Computed values

DFT (PBEsol) predicts that the band of the antisymmetric deformation of CH3 bonded to Si (6 modes per cell) at the reacting site after the step Si-H* + SiMe3(NMe2) → Si-SiMe3* + HNMe2 on Si(111):H with one H on every atop site (simulation cell of 1.2 nm²) (remark: not checked against measurements; the product may have lower forms; rough, from few k-points) has an integrated IR absorption intensity per cell, summed over both in-plane polarisations of 47 km/mol.

rev-vdW-DF2 predicts that the band of the bend of OH bonded to two Hf (the higher in wavenumber of 2 such; 3 modes per cell) on hydroxylated m-HfO2(-111) (2.3 terminal OH and 2.3 μ-OH per nm²) (simulation cell of 1.3 nm²) (remark: not checked against measurements) has an IR intensity per cell with the field normal to the surface of 0.7 km/mol.

r²SCAN+rVV10 gives the band of the N-H stretch of hydrogen-bonded NH bonded to Hf and Si (one mode per cell) at the reacting site after the step N-H* + HfCp(NMe2)3 → N-Hf(C5H5)(NMe2)2* + HNMe2 on β-Si3N4(0001) with 6.0 NH2 and 6.0 NH per nm² (1.5 nm² cell) (remark: not checked against measurements; the product may have lower forms) an IR intensity per cell with the field normal to the surface of 42 km/mol.

rev-vdW-DF2 predicts that the band of the Si-H stretch of SiH3 bonded to O (3 modes per cell) at the reacting site after the step O-H* + SiH3(NiPr2) → O-SiH3* + HNiPr2 on (101) surface of α-cristobalite SiO2 with 4.9 Q³ silanols/nm² (simulation cell of 1.6 nm²) (remark: not checked against measurements; the product may have lower forms) has an IR intensity per cell with the field normal to the surface of 28 km/mol.

DFT (PBEsol) gives the band of the bend of OH bonded to two Al (the 3rd highest in wavenumber of 4 such; 2 modes per cell) at the reacting site before the step O-H* + SiMe3Cl → O-SiMe3* + HCl on hydroxylated α-Al2O3(0001), with 15.3 bridging OH per nm² (1.4 nm² cell) (remark: not checked against measurements; less sure, as it couples to atoms that were held) an IR intensity per cell with the field normal to the surface of 5.1 km/mol.

r²SCAN+rVV10 predicts that the band of the bend of NH bonded to three Al (the higher in wavenumber of 2 such; one mode per cell) at the reacting site after the step N-H* + MoO2Cl2 → N-MoO2Cl* + HCl on AlN(10-10), with one NH2 on each top Al and one H on each top N (0.9 nm² cell) (remark: not checked against measurements; the product may have lower forms) has an IR intensity per cell with the field normal to the surface of 0.0 km/mol.

DFT (PBEsol) predicts that the band of the antisymmetric stretch of H bonded to two Si (one mode per cell) at the reacting site after the step Cl* + H* → HCl(g) (with both atoms from the first of two neighbouring top atoms that aren't dimerised (SiH-Cl and SiH-H); each site atom also has an outer H) on otherwise H-covered Ge(001)-2×1, with its top layer of Si (simulation cell of 2.6 nm²) (remark: not checked against measurements; the product may have lower forms) has an IR intensity per cell with the field normal to the surface of 2.5 km/mol.